Simulation summary

When an M-phase (P21/c) HfO$_2$ ($\bar{1}$11) film with 6 layers of metal ions and vacuum on both sides (clean film with 1 Be on the Hf sublattice and 1 O vacancy per cell (A = 44 Å²), Be in the second-outermost cation layer) is calculated with PBEsol on r²SCAN+rVV10 geometries (remark: not checked against measurements), the solution energy (taking up wurtzite BeO and giving off monoclinic HfO2) is 2.705 eV per Be and the change on doping in the vacuum-level step (face near the dopants minus far face) is -0.02 eV.